monoclinic Pb2ZnO2Cl2 [C2/m] / HSE06, on the structure from r²SCAN+rVV10 / ε_∞ (HSE06): 4.53